First-principles data

* bixbyite indium oxide (Ia3̄, No. 206), Mn hopping between interstitial positions, path: the lowest for long-range travel, charge +3: HSE (remark: depends on the cell's size; a rival form or path lies close; the supercell may bias an open shell's anisotropy; not checked against measurements) lowest principal component of the activation elastic dipole tensor, transition state minus the orientation average of the ground state (positive if the crystal expands) 3.5 eV, ΔP2 (ΔP1 ≤ ΔP2 ≤ ΔP3), principal values of the saddle-point elastic dipole minus the orientation-averaged ground-state dipole, positive = expansive 5.9 eV, largest principal value of the saddle-point elastic dipole tensor relative to the orientationally averaged ground-state dipole tensor (positive for lattice expansion) 7.1 eV
* amorphous indium gallium zinc oxide with an atomic ratio of In:Ga:Zn = 4:2:3, O atom (bonded to 1 In, 2 Ga and 1 Zn; 2.51 Å from the defect) at an O vacancy holding two H (charge 0; as two H on metals; the missing O was bonded to 2 In and 2 Ga; nearest metals Ga at 1.7 Å, Ga at 2.2 Å, In at 2.4 Å, In at 2.4 Å and Zn at 3.6 Å): LAK on r2SCAN geometries (remark: such values missed their lab check; a learned potential made the glass; the sign means little, as η is near 1) ¹⁷O quadrupolar coupling constant C_Q 2.52 MHz
* C on Te's site in free-standing monolayer 2H-MoTe2: HSE (remark: the defect holds the carrier little better than the perfect sheet does; such values missed their lab check) trap level Et − Ev (-/2-) 1.82 eV, trap depth Ec − Et (-/2-) -0.25 eV, ε(-1/-2) vs. vacuum -3.40 eV
* the gas-phase protolysis WCl6 + CH3CH(CH3)OH → W(CH3CH(CH3)O)Cl5 + HCl: PW6B95-D3(BJ)//ωB97X-D3(BJ) (ωB97X-V for some structures) (remark: the same calculation in ωB97M-V missed its lab check on activation energies) activation enthalpy ΔH‡ at 298 K for the singlet pathway from isolated reactants 63.2 kJ mol⁻¹